- HfS$_2$Te$_2$Zr [Pm, monoclinic]: PBE+D3(BJ) volume 25.2 Å3/atom
- Al$_2$In$_2$NPSb$_2$ [P3m1, trigonal], superlattice with 2/2 periodicity: DFT (PBE) volume 25.4 Å3/atom
- C$_2$TiV [R$\bar{3}$m, rhombohedral]: DFT (PBE) DOS near E$_F$ (about ±0.4 eV) 0.406 states/eV per atom
- Ti2TaNbRu4 [P4/mmm], 1 + 1 superlattice: DFT (PBEsol) DOS near E$_F$ (about ±0.4 eV) 0.705 states/eV per atom